First-principles data

extra Ag atom in phosphosilicate glass with one P to eight Si, charge state q = 0, lowest-energy site per supercell, averaged over supercells
functional: r2SCAN
remark: the glass is a bond-switching model
Bader charge of Ag: 0.12 e
net spin moment: 1 μB

NbN (P-6m2), Ag migration by the vacancy mechanism, on N's site, paired with a vacancy of N
functional: r2SCAN
Bader charge of Ag (at the transition state): -0.60 e
magnetic moment of Ag (at the transition state): 0 μB
relaxation volume (at the transition state): 18.2 Å³
shortest Ag-N distance (at the transition state): 2.15 Å
shortest Ag-Nb distance (at the transition state): 2.38 Å

Ag at an Ru site in a-Ru46W28N26, averaged over the different sites
functional: r2SCAN
remark: a learned potential made the glass
Bader charge of Ag: -0.12 e
Bader volume of Ag: 15.4 Å³
magnetic moment of Ag: 0 μB
distance from Ag to its nearest atom: 2.44 Å

Ti2CN (I41/amd), one extra Ag atom, ordered alloy, substituting for one C, which it kicked out
functional: r2SCAN
Bader charge of Ag: -0.59 e
magnetic moment of Ag: 0 μB
relaxation volume: 25.1 Å³
shortest Ag-C distance: 2.24 Å
shortest Ag-Ti distance: 2.39 Å

an extra Ag atom in amorphous Ru72B28, relaxed from the largest voids, mean over sites
functional: r2SCAN
remark: a learned potential made the glass
Bader charge of Ag (at rest): 0.02 e
Bader volume of Ag (at rest): 14.5 Å³
magnetic moment of Ag (at rest): 0 μB
distance from Ag to its nearest atom (at rest): 2.36 Å